According to B1WC, CaBi2ZrO6 [R3] has a calculated widest gap in the density of states around E_F of 4.432 eV and a calculated HOMO-LUMO gap of 4.432 eV.